Relaxed structures from a DFT study of these cases:
- the reaction Hf(N2H4)* + N2H4(g) → Hf(N2H4)2* at a top Hf atom (originally bonded to 6 F) on HfF4(100)
- the reaction Hf(N2H4)2* + 4 F* → Hf vacancy + HfF4(N2H4)2(g) at a top Hf atom (originally bonded to 6 F) on HfF4(100)
- the reaction Hf* + 4 F* → Hf vacancy + HfF4(g) at a top Hf atom (originally bonded to 6 F) on HfF4(100)
- the reaction Hf* + 4 F* + 2 N2H4(g) → Hf vacancy + HfF4(N2H4)2(g) at a top Hf atom (originally bonded to 6 F) on HfF4(100)
- the etch reaction HfF4(s) + 2 N2H4(g) → HfF4(N2H4)2(g) of bulk HfF4 (C2/c)
- a top Hf atom (originally bonded to 6 F) carrying 1 N2H4 on HfF4(100)
- a top Hf atom (originally bonded to 6 F) carrying 2 N2H4 on HfF4(100)

They can include metastable forms and reference structures, such as a clean host or a free molecule. Learned potentials proposed many of the starting structures, and made any amorphous part.

A slab (128 F, 8 H, 32 Hf and 4 N atoms), relaxed in r2SCAN+rVV10 with the first 54 atoms held:
172
Lattice="12.5099 0 0 -3.1301 12.1119 0 0 0 32.5" pbc="T T F"
F 6.862 3.337 6
F -0.847 4.198 6.009
F -0.958 9.393 6
F 3.844 10.254 6.009
F 12.185 1.041 6.611
F 3.534 3.062 6.595
F 4.365 7.097 6.611
F 8.224 9.118 6.595
F 9.27 5.714 6.898
F 1.45 11.769 6.898
F 7.005 0.626 7.086
F -0.815 6.682 7.086
F 9.272 3.13 7.294
F 1.452 9.186 7.294
Hf 7.364 2.529 7.61
Hf 10.753 4.718 7.566
Hf -0.456 8.585 7.61
Hf 2.933 10.774 7.566
F 1.586 2.205 8.095
F 6.276 8.261 8.095
F 4.196 5.037 8.199
F 8.885 11.093 8.199
F 5.468 2.561 8.308
F 10.158 8.617 8.308
F 11.482 2.902 8.389
F 3.661 8.958 8.389
Hf -0.117 1.059 8.47
Hf 3.429 3.119 8.461
Hf 4.573 7.115 8.47
Hf 8.118 9.175 8.461
F 7.421 4.031 8.985
F -0.319 5.206 9.028
F -0.399 10.087 8.985
F 4.371 11.262 9.028
F 1.973 4.347 9.243
F 6.662 10.404 9.243
F 10.512 0.708 9.254
F 3.602 1.217 9.28
F 8.157 1.512 9.276
F 6.129 6.044 9.302
F 2.691 6.764 9.254
F 8.292 7.274 9.28
F 0.337 7.568 9.277
F -1.691 12.1 9.302
F 9.638 5.04 9.384
F 1.818 11.096 9.384
F 0.243 1.979 10.409
F 4.248 3.604 10.396
Hf 7.881 5.522 10.368
Hf 1.084 5.927 10.354
F 4.932 8.034 10.41
F 8.938 9.661 10.396
Hf 0.06 11.578 10.368
Hf 5.774 11.983 10.354
F 7.159 0.3 11.423
F 6.292 4.598 11.414
F 2.776 5.404 11.421
F -0.669 6.383 11.401
F -1.537 10.653 11.412
F 7.47 11.454 11.415
F 4.665 0.404 11.499
F 2.286 0.915 11.521
F 9.433 1.51 11.522
F 8.665 3.912 11.472
F 0.607 4.204 11.456
F 9.352 6.427 11.514
F 6.978 6.983 11.521
F 1.615 7.583 11.494
F 0.838 9.968 11.45
F 5.31 10.258 11.45
Hf 0.915 2.269 12.341
F 2.782 3.079 12.342
Hf 4.389 4.428 12.303
F 4.693 6.446 12.34
Hf 5.606 8.327 12.333
Hf 9.079 10.478 12.312
F 0.001 0.387 12.351
F 7.477 9.138 12.387
F 5.167 2.578 12.739
F 11.417 2.572 12.712
F 3.613 8.647 12.686
F 9.867 8.618 12.734
F 2.519 10.81 13.044
Hf 5.947 0.713 13.111
F 7.546 2.055 13.101
Hf 9.422 2.87 13.127
F 10.327 4.75 13.119
Hf 10.662 6.761 13.132
F -0.253 8.119 13.134
Hf 1.618 8.921 13.112
F -0.15 5.757 13.835
F 5.7 4.776 13.928
F 2.012 7.026 13.937
F 5.575 9.691 13.931
F -2.128 10.797 13.925
F 4.032 0.525 14
F 9.715 0.974 14.022
F 1.624 1.191 14.028
F 0.911 3.587 13.95
F 8.082 4.16 14.049
F 3.206 4.863 13.969
F 8.677 6.568 13.972
F 0.276 10.266 13.967
F 7.863 10.985 13.974
F 4.43 11.834 13.985
F 6.259 7.288 14.054
Hf 1.474 5.303 15.035
F 2.357 9.274 15.036
F 6.055 1.478 15.054
F 10.203 3.164 15.054
Hf 7.142 5.705 15.096
F -1.741 7.396 15.065
Hf 6.112 11.329 15.066
Hf -0.66 11.706 15.087
F 0.537 6.946 15.932
F 7.038 9.726 16.01
F 2.279 3.661 16.062
F -1.019 9.901 16.142
F -2.428 12.054 16.142
F 8.298 0.784 16.152
F 6.753 3.917 16.208
F -0.177 4.524 16.153
F 8.912 5.176 16.193
F 4.557 10.477 16.213
F 1.115 11.275 16.18
F 5.396 5.983 16.268
F 2.833 1.148 16.42
F 2.806 6.05 16.389
F 7.574 7.208 16.379
F 7.444 12.108 16.477
Hf 6.85 2.012 16.961
Hf 10.465 4.085 16.951
F 9.599 8.426 17.048
Hf 2.655 10.17 16.971
F 11.563 2.27 17.099
F 4.827 2.508 17.109
Hf -0.86 8 17.072
F 3.543 8.323 17.138
F 8.798 2.879 17.284
F 0.987 8.995 17.311
F 6.192 0.096 17.388
F 10.83 6.117 17.39
Hf 12.037 0.422 17.828
Hf 7.685 8.823 17.798
Hf 2.824 2.679 17.851
F 5.82 7.917 17.927
Hf 4.224 6.541 17.96
F 9.045 10.557 18.11
F 3.711 4.557 18.238
H 0.598 5.593 18.258
F 1.304 1.178 18.378
H 6.492 4.761 18.4
F 1.318 3.724 18.495
N 0.548 6.565 18.562
F 6.665 10.23 18.618
F 6.781 2.364 18.817
F 10.642 4.015 18.827
F -1.122 8.637 18.848
F 2.712 10.089 18.862
N 6.044 5.468 18.977
N 1.9 6.903 18.969
H 1.922 7.912 19.119
H 6.774 6.157 19.168
F 8.128 7.681 19.266
H -0.044 6.559 19.392
F 11.169 0.735 19.456
F 3.601 2.112 19.483
F 4.188 7.099 19.804
H 2.077 6.491 19.882
H 5.37 3.922 20.06
N 5.819 4.812 20.262
H 5.136 5.392 20.74

A slab (128 F, 8 H, 32 Hf and 4 N atoms), relaxed in r2SCAN+rVV10 with the first 54 atoms held:
172
Lattice="12.5099 0 0 -3.1301 12.1119 0 0 0 32.5" pbc="T T F"
F 6.862 3.337 6
F -0.847 4.198 6.009
F -0.958 9.393 6
F 3.844 10.254 6.009
F 12.185 1.041 6.611
F 3.534 3.062 6.595
F 4.365 7.097 6.611
F 8.224 9.118 6.595
F 9.27 5.714 6.898
F 1.45 11.769 6.898
F 7.005 0.626 7.086
F -0.815 6.682 7.086
F 9.272 3.13 7.294
F 1.452 9.186 7.294
Hf 7.364 2.529 7.61
Hf 10.753 4.718 7.566
Hf -0.456 8.585 7.61
Hf 2.933 10.774 7.566
F 1.586 2.205 8.095
F 6.276 8.261 8.095
F 4.196 5.037 8.199
F 8.885 11.093 8.199
F 5.468 2.561 8.308
F 10.158 8.617 8.308
F 11.482 2.902 8.389
F 3.661 8.958 8.389
Hf -0.117 1.059 8.47
Hf 3.429 3.119 8.461
Hf 4.573 7.115 8.47
Hf 8.118 9.175 8.461
F 7.421 4.031 8.985
F -0.319 5.206 9.028
F -0.399 10.087 8.985
F 4.371 11.262 9.028
F 1.973 4.347 9.243
F 6.662 10.404 9.243
F 10.512 0.708 9.254
F 3.602 1.217 9.28
F 8.157 1.512 9.276
F 6.129 6.044 9.302
F 2.691 6.764 9.254
F 8.292 7.274 9.28
F 0.337 7.568 9.277
F -1.691 12.1 9.302
F 9.638 5.04 9.384
F 1.818 11.096 9.384
F 0.243 1.979 10.409
F 4.248 3.604 10.396
Hf 7.881 5.522 10.368
Hf 1.084 5.927 10.354
F 4.932 8.034 10.41
F 8.938 9.661 10.396
Hf 0.06 11.578 10.368
Hf 5.774 11.983 10.354
F 7.159 0.3 11.424
F 6.293 4.597 11.413
F 2.776 5.404 11.421
F -0.668 6.384 11.402
F 0.838 9.966 11.447
F -1.536 10.653 11.413
F 7.47 11.454 11.415
F 4.665 0.403 11.5
F 2.286 0.915 11.52
F 9.434 1.511 11.522
F 8.665 3.912 11.473
F 0.607 4.203 11.456
F 9.353 6.427 11.513
F 6.979 6.983 11.521
F 1.616 7.584 11.493
F 5.31 10.258 11.451
Hf 0.915 2.269 12.342
F 2.783 3.079 12.342
Hf 4.389 4.427 12.302
F 4.693 6.445 12.337
Hf 5.606 8.327 12.334
Hf 9.079 10.478 12.312
F 0.002 0.386 12.351
F 7.477 9.137 12.387
F 5.168 2.577 12.739
F 11.417 2.571 12.713
F 3.614 8.647 12.687
F 9.867 8.618 12.734
F 2.519 10.811 13.041
Hf 5.947 0.713 13.113
F 7.547 2.054 13.103
Hf 9.422 2.87 13.127
F 10.327 4.749 13.117
Hf 10.66 6.76 13.134
F -0.253 8.118 13.138
Hf 1.617 8.922 13.109
F -0.151 5.756 13.835
F 5.701 4.774 13.927
F 2.012 7.026 13.933
F 5.577 9.69 13.932
F -2.13 10.797 13.927
F 4.033 0.526 14.002
F 9.713 0.974 14.024
F 1.625 1.19 14.028
F 0.913 3.587 13.95
F 3.207 4.865 13.967
F 8.675 6.563 13.967
F 0.274 10.269 13.961
F 7.863 10.986 13.973
F 4.428 11.833 13.989
F 8.083 4.156 14.054
F 6.255 7.285 14.055
Hf 1.476 5.306 15.032
F 2.353 9.276 15.032
F 6.054 1.48 15.058
F 10.21 3.165 15.053
Hf 7.139 5.702 15.098
F -1.745 7.392 15.067
Hf 6.114 11.328 15.067
Hf -0.659 11.704 15.086
F 0.536 6.948 15.929
F 7.046 9.73 16.012
F 2.287 3.663 16.057
F -1.02 9.896 16.14
F -2.424 12.056 16.145
F 8.298 0.783 16.153
F 6.755 3.912 16.21
F -0.171 4.523 16.152
F 8.916 5.176 16.195
F 4.562 10.475 16.214
F 1.11 11.27 16.18
F 5.402 5.977 16.279
F 2.841 1.152 16.417
F 2.801 6.056 16.387
F 7.588 7.212 16.364
F 10.576 0 16.477
Hf 10.47 4.086 16.948
Hf 6.856 2.01 16.966
Hf 2.657 10.169 16.968
F 11.567 2.272 17.109
F 4.838 2.509 17.147
Hf -0.855 7.998 17.075
F 3.545 8.322 17.122
F 9.606 8.42 17.062
F 8.803 2.879 17.275
F 0.99 8.993 17.311
F 6.188 0.092 17.377
F 10.838 6.114 17.393
Hf 12.038 0.42 17.829
Hf 2.813 2.68 17.846
Hf 7.687 8.816 17.798
F 5.832 7.905 17.903
Hf 4.214 6.552 17.972
F 9.047 10.556 18.111
F 3.685 4.567 18.233
H 0.61 5.588 18.258
F 1.31 1.168 18.38
H 6.608 4.922 18.381
F 1.293 3.712 18.477
N 0.56 6.56 18.564
F 6.666 10.223 18.617
F 6.842 2.299 18.836
F 10.611 4.018 18.83
F -1.112 8.63 18.854
F 2.716 10.089 18.857
N 6.026 5.469 19.019
N 1.911 6.9 18.973
H 1.933 7.908 19.126
F 8.116 7.677 19.274
H 6.61 6.231 19.362
H -0.032 6.552 19.395
F 11.172 0.735 19.459
F 3.588 2.146 19.494
F 4.186 7.212 19.761
H 5.071 3.932 19.861
H 2.093 6.485 19.885
N 5.655 4.696 20.183
H 6.497 4.257 20.546

A slab (128 F, 8 H, 32 Hf and 4 N atoms), relaxed in r2SCAN+rVV10 with the first 54 atoms held:
172
Lattice="12.5099 0 0 -3.1301 12.1119 0 0 0 32.5" pbc="T T F"
F 6.862 3.337 6
F -0.847 4.198 6.009
F -0.958 9.393 6
F 3.844 10.254 6.009
F 12.185 1.041 6.611
F 3.534 3.062 6.595
F 4.365 7.097 6.611
F 8.224 9.118 6.595
F 9.27 5.714 6.898
F 1.45 11.769 6.898
F 7.005 0.626 7.086
F -0.815 6.682 7.086
F 9.272 3.13 7.294
F 1.452 9.186 7.294
Hf 7.364 2.529 7.61
Hf 10.753 4.718 7.566
Hf -0.456 8.585 7.61
Hf 2.933 10.774 7.566
F 1.586 2.205 8.095
F 6.276 8.261 8.095
F 4.196 5.037 8.199
F 8.885 11.093 8.199
F 5.468 2.561 8.308
F 10.158 8.617 8.308
F 11.482 2.902 8.389
F 3.661 8.958 8.389
Hf -0.117 1.059 8.47
Hf 3.429 3.119 8.461
Hf 4.573 7.115 8.47
Hf 8.118 9.175 8.461
F 7.421 4.031 8.985
F -0.319 5.206 9.028
F -0.399 10.087 8.985
F 4.371 11.262 9.028
F 1.973 4.347 9.243
F 6.662 10.404 9.243
F 10.512 0.708 9.254
F 3.602 1.217 9.28
F 8.157 1.512 9.276
F 6.129 6.044 9.302
F 2.691 6.764 9.254
F 8.292 7.274 9.28
F 0.337 7.568 9.277
F -1.691 12.1 9.302
F 9.638 5.04 9.384
F 1.818 11.096 9.384
F 0.243 1.979 10.409
F 4.248 3.604 10.396
Hf 7.881 5.522 10.368
Hf 1.084 5.927 10.354
F 4.932 8.034 10.41
F 8.938 9.661 10.396
Hf 0.06 11.578 10.368
Hf 5.774 11.983 10.354
F 7.159 0.308 11.425
F 0.609 4.201 11.445
F 6.287 4.603 11.415
F 2.779 5.402 11.416
F -0.661 6.348 11.421
F -1.533 10.651 11.411
F 7.471 11.459 11.408
F 4.67 0.397 11.495
F 2.29 0.918 11.519
F 9.427 1.509 11.527
F 8.654 3.907 11.459
F 9.35 6.442 11.512
F 6.979 6.983 11.516
F 1.627 7.575 11.505
F 0.839 9.975 11.469
F 5.305 10.259 11.457
F 0.011 0.385 12.341
Hf 0.914 2.275 12.333
Hf 4.39 4.428 12.312
Hf 5.606 8.323 12.338
Hf 9.075 10.482 12.305
F 2.785 3.08 12.35
F 4.69 6.45 12.351
F 7.472 9.143 12.372
F 5.166 2.574 12.747
F 11.42 2.556 12.717
F 3.605 8.637 12.71
F 9.853 8.624 12.73
F 10.355 4.746 13.047
Hf 5.95 0.711 13.118
F 7.547 2.063 13.132
Hf 9.424 2.879 13.126
Hf 10.653 6.765 13.121
F -0.266 8.116 13.055
Hf 1.609 8.917 13.12
F 2.492 10.81 13.083
F 0.896 3.635 13.917
F 5.693 4.778 13.936
F 5.588 9.664 13.944
F -2.126 10.806 13.921
F 4.455 11.814 13.944
F 3.989 0.502 13.959
F 9.72 0.991 14.036
F 1.609 1.228 14.028
F 8.093 4.206 14.013
F 3.183 4.887 13.961
F -0.245 5.804 14.015
F 8.758 6.57 14.033
F 1.906 7.034 14.007
F 6.314 7.269 14.037
F 7.86 10.995 13.957
F 0.249 10.193 14.053
F 10.205 3.211 15.037
F -1.702 7.596 15.038
F 2.376 9.254 15.044
F 6.036 1.407 15.057
Hf 1.473 5.262 15.091
Hf 7.146 5.693 15.134
Hf 6.112 11.331 15.06
Hf -0.676 11.736 15.077
F 7.075 9.764 16.011
F 0.664 0.016 16.102
F 8.282 0.757 16.138
F 2.29 3.613 16.053
F 6.742 3.868 16.161
F -0.132 4.43 16.184
F 8.878 5.166 16.23
F 0.562 6.849 16.207
F -1.116 10.014 16.248
F 4.557 10.425 16.2
F 1.107 11.268 16.154
F 5.427 5.993 16.268
F 2.847 1.134 16.417
F 2.868 6.007 16.367
F 7.615 7.246 16.376
F 10.555 0.024 16.469
Hf 6.877 2.001 16.996
Hf 10.471 4.102 16.965
Hf -0.915 8.061 16.957
Hf 2.646 10.164 16.953
F 11.532 2.283 17.13
F 4.866 2.421 17.16
F 10.885 6.116 17.239
F 3.416 8.279 17.214
F 9.621 8.423 17.229
F 6.2 0.05 17.347
F 8.817 2.865 17.265
F 0.921 9.036 17.283
Hf 12.02 0.445 17.82
F 5.767 8.004 17.809
Hf 7.632 8.834 17.821
Hf 2.871 2.638 17.872
Hf 4.285 6.508 17.998
F 8.986 10.574 18.087
F 3.775 4.465 18.178
F 1.298 1.144 18.366
H 1.549 5.726 18.363
F 1.366 3.687 18.523
F 6.586 10.246 18.635
F 10.608 4.072 18.838
F -0.731 7.939 18.845
F 6.907 2.116 18.863
N 2.095 6.382 18.924
H 1.637 7.29 18.859
F 2.712 10.11 18.864
F 5.698 5.752 19.044
F 8.083 7.9 19.405
F 11.162 0.727 19.461
F 3.55 1.994 19.51
H 3.687 8.658 19.731
N 4.159 7.773 19.924
N 2.019 5.985 20.316
H 5.73 8.949 20.287
H 2.368 5.032 20.353
H 6.022 7.369 20.497
H 1.037 5.934 20.577
H 3.531 7.284 20.572
N 5.348 8.102 20.697

A slab (128 F, 8 H, 32 Hf and 4 N atoms), relaxed in r2SCAN+rVV10 with the first 54 atoms held:
172
Lattice="12.5099 0 0 -3.1301 12.1119 0 0 0 32.5" pbc="T T F"
F 6.862 3.337 6
F -0.847 4.198 6.009
F -0.958 9.393 6
F 3.844 10.254 6.009
F 12.185 1.041 6.611
F 3.534 3.062 6.595
F 4.365 7.097 6.611
F 8.224 9.118 6.595
F 9.27 5.714 6.898
F 1.45 11.769 6.898
F 7.005 0.626 7.086
F -0.815 6.682 7.086
F 9.272 3.13 7.294
F 1.452 9.186 7.294
Hf 7.364 2.529 7.61
Hf 10.753 4.718 7.566
Hf -0.456 8.585 7.61
Hf 2.933 10.774 7.566
F 1.586 2.205 8.095
F 6.276 8.261 8.095
F 4.196 5.037 8.199
F 8.885 11.093 8.199
F 5.468 2.561 8.308
F 10.158 8.617 8.308
F 11.482 2.902 8.389
F 3.661 8.958 8.389
Hf -0.117 1.059 8.47
Hf 3.429 3.119 8.461
Hf 4.573 7.115 8.47
Hf 8.118 9.175 8.461
F 7.421 4.031 8.985
F -0.319 5.206 9.028
F -0.399 10.087 8.985
F 4.371 11.262 9.028
F 1.973 4.347 9.243
F 6.662 10.404 9.243
F 10.512 0.708 9.254
F 3.602 1.217 9.28
F 8.157 1.512 9.276
F 6.129 6.044 9.302
F 2.691 6.764 9.254
F 8.292 7.274 9.28
F 0.337 7.568 9.277
F -1.691 12.1 9.302
F 9.638 5.04 9.384
F 1.818 11.096 9.384
F 0.243 1.979 10.409
F 4.248 3.604 10.396
Hf 7.881 5.522 10.368
Hf 1.084 5.927 10.354
F 4.932 8.034 10.41
F 8.938 9.661 10.396
Hf 0.06 11.578 10.368
Hf 5.774 11.983 10.354
F 7.147 0.319 11.401
F 0.606 4.198 11.439
F 6.289 4.602 11.413
F 2.773 5.4 11.415
F -0.654 6.355 11.425
F -1.536 10.643 11.409
F 7.464 11.458 11.427
F 4.669 0.397 11.495
F 2.284 0.906 11.528
F 9.423 1.507 11.529
F 8.657 3.907 11.465
F 9.353 6.438 11.515
F 6.979 6.985 11.51
F 1.634 7.586 11.496
F 0.847 9.984 11.471
F 5.297 10.265 11.467
Hf 0.913 2.28 12.338
F 2.786 3.07 12.341
Hf 4.384 4.427 12.31
F 4.685 6.449 12.333
Hf 5.606 8.321 12.334
Hf 9.078 10.479 12.306
F 0.003 0.382 12.354
F 7.469 9.146 12.361
F 5.17 2.57 12.75
F 11.419 2.557 12.716
F 3.616 8.643 12.73
F 9.847 8.623 12.74
Hf 5.96 0.707 13.097
F 7.552 2.065 13.133
Hf 9.429 2.883 13.128
F 10.363 4.742 13.054
Hf 10.658 6.766 13.131
F -0.269 8.131 13.061
Hf 1.611 8.913 13.12
F 2.505 10.811 13.101
F 0.894 3.643 13.909
F 5.692 4.773 13.918
F 3.179 4.88 13.948
F -2.117 10.805 13.917
F 4.507 11.815 13.877
F 3.998 0.519 13.965
F 9.753 0.989 14.03
F 1.603 1.224 14.037
F 8.1 4.2 14.026
F -0.234 5.813 14.002
F 8.767 6.552 14.027
F 1.91 7.029 13.978
F 6.309 7.255 14.009
F 5.624 9.643 13.974
F 0.262 10.217 14.031
F 7.876 10.937 14.012
F 6.071 1.357 15.051
F 10.191 3.217 15.056
Hf 1.475 5.284 15.106
Hf 7.129 5.694 15.119
F -1.699 7.58 15.053
F 2.33 9.234 15.059
Hf 6.115 11.337 15.05
Hf -0.665 11.731 15.065
F 2.273 3.603 16.014
F 8.288 0.747 16.123
F 6.713 3.818 16.114
F 4.487 10.477 16.133
F -2.467 12.081 16.113
F -0.164 4.451 16.165
F 0.57 6.863 16.196
F 6.939 9.836 16.234
F -1.066 10.003 16.227
F 1.143 11.301 16.164
F 8.828 5.169 16.292
F 5.472 5.968 16.273
F 2.916 6.056 16.292
F 7.633 7.31 16.26
F 10.577 0.089 16.437
F 2.786 1.115 16.423
Hf 6.859 1.982 16.958
Hf 10.458 4.121 16.974
Hf -0.886 8.062 16.988
Hf 2.638 10.145 16.968
F 4.842 2.255 17.087
F 11.559 2.321 17.181
F 8.809 2.828 17.243
F 3.511 8.32 17.191
F 9.622 8.474 17.17
F 10.885 6.131 17.292
F 0.937 9.038 17.326
F 6.261 0.061 17.457
Hf 12.037 0.461 17.801
Hf 2.851 2.667 17.824
F 3.94 4.407 17.849
F 5.819 7.89 17.812
Hf 7.676 8.728 17.855
Hf 4.203 6.477 18.043
F 8.864 10.584 18.081
F 1.317 1.135 18.415
F 1.397 3.717 18.465
F 6.764 2.543 18.789
F 2.434 6.509 18.821
F 10.464 4.07 18.852
H 6.338 4.499 18.931
F -0.93 8.168 18.869
F 2.748 10.136 18.885
N 5.985 5.437 19.124
F 8.109 7.345 19.129
F 6.757 9.772 19.195
F 11.098 0.694 19.413
F 3.634 2.301 19.529
H 6.729 5.991 19.548
H 3.89 8.848 19.477
N 4.355 8.017 19.852
N 4.808 5.352 19.969
H 4.551 4.381 20.127
H 5.304 8.316 20.067
H 4.898 5.862 20.846
H 2.826 7.217 20.797
N 3.717 7.617 21.085
H 3.511 8.45 21.629

A molecule (4 F, 8 H, 1 Hf and 4 N atoms), relaxed in r2SCAN+rVV10:
17
pbc="F F F"
Hf -0.979 -0.961 0.744
F -2.604 -0.578 1.67
F -0.689 -2.852 0.922
F 0.329 -0.324 2.062
F -1.566 -0.928 -1.122
N 1.134 -1.092 -0.452
N 2.062 -0.054 -0.096
H 0.929 -1.015 -1.443
H 1.504 -2.025 -0.281
H 2.037 -0.011 0.92
H 3.002 -0.304 -0.385
N -0.643 1.328 0.184
N -1.456 1.883 -0.864
H -0.81 1.866 1.028
H 0.357 1.387 -0.019
H -0.921 2.568 -1.386
H -1.684 1.111 -1.482

A molecule (4 F, 8 H, 1 Hf and 4 N atoms), relaxed in r2SCAN+rVV10:
17
pbc="F F F"
Hf -0.209 -0.481 1.491
F 1.401 0.524 1.939
F -1.473 -1.046 0.097
F -1.453 0.387 2.673
F 0.204 -2.183 2.265
N 1.296 -1.074 -0.265
N 0.868 -1.328 -1.646
H 2.05 -0.394 -0.321
H 1.764 -1.928 0.033
H 0.011 -1.867 -1.534
H 0.522 -0.421 -1.959
N -0.486 1.543 0.192
N -0.859 1.354 -1.184
H 0.388 2.055 0.223
H -1.176 2.083 0.713
H -1.529 0.59 -1.178
H -1.32 2.186 -1.539
